Within r²SCAN-D4//ωB97X-D3(BJ), the gas-phase dissociation SiMe3(StBu) → SiMe3 + StBu (remark: not checked against measurements) is found to have a bond dissociation energy at 0 K of 3.64 eV.